Q: What does r2SCAN shifted to the HSE06 gap give for francium potassium gadolinium fluoride (Fr2KGdF6) (P-1)?
A: The onset of direct absorption at 1 per μm is 8.77 eV, the theoretical onset above band gap is 0.87 eV, the onset of direct absorption at 10 per μm is 9.12 eV, the direct absorption at 589 nm is 0.00 per μm and the efficiency of an ideal solar cell 0.5 μm thick by direct absorption is 0.0 %.

Q: What does r2SCAN meta-GGA give for AgIn5Ga4 intermetallic (P4/mmm)?
A: The formation energy is 0.09 eV per atom.